Calculated properties

Within r2SCAN+rVV10 with HSE06 band edges, S-site N (NS) in tetragonal silver cadmium indium sulfide (AgCd₂InS₄) [I4̄2m, No. 121] is found to have an emission linewidth at 300 K for electron capture by the 0 charge state of 0.26 eV.

The (001) surface of La3Co2Sn7 [Cmmm] (ending in La2Sn3 over LaCo2Sn4 and, on the other side, ending in LaCo2Sn4 over La2Sn3) was studied in r2SCAN, where its averaged surface energy E_surf equals 0.98 J m-2 and its mean direction-averaged surface stress (tensile positive) equals 0.9 N/m.

Within r2SCAN, hexagonal intermetallic La₅Pb₃(101̄1) surface [P6₃/mcm, No. 193] (outermost layer La, subsurface Pb) is found to have an atom-projected moment m of the La atoms closest to the surface of 0.29 μ_B.

Within HSE06, a defect pair of Hf-site Y and O-site F (YHf–FO) in monoclinic HZO [Pc, No. 7] (ordered mixed crystal) is found to have a total spin moment for q = +1 of 1 μ_B, a total spin moment for q = 0 of 0 μ_B and a total spin moment for q = -2 of 0 μ_B.

A H self-interstitial (Hᵢ) in monoclinic CaB₅O₈(OH)·H₂O [P2₁/c, No. 14] was studied in r2SCAN+rVV10 with HSE06 band edges, where its (+/-) CTL above the VBM equals 4.16 eV and its (+/-) CTL below the CBM equals 3.16 eV.

O-site Cl (ClO) in hexagonal barium titanate [P6₃/mmc, No. 194] (Wyckoff position 6h (0.52, 0.04, 0.25)) was studied in HSE06 (remark: further charges may be stable; The perfect crystal gains by a distortion that a defect or a carrier set off in another calculation, so it is probably unstable at 0 K, and these numbers are for the undistorted form), where its (+/0) CTL above the VBM equals 3.32 eV and its (+/0) CTL below the CBM equals 0.00 eV.

Within r2SCAN with HSE06 band edges, O vacancy in HfGeO4 [I41/a] (in the growth that favours it most) (remark: further charges may be stable) is found to have a formation energy with the Fermi level at midgap of 1.60 eV.

Within r2SCAN, the (010) face of orthorhombic lithium magnesium bromide (Li₂MgBr₄) [Cmmm, No. 65] (outermost layer MgBr₂, subsurface Br, from the bulk band edges) is found to have a valence band maximum below the vacuum level of 7.16 eV.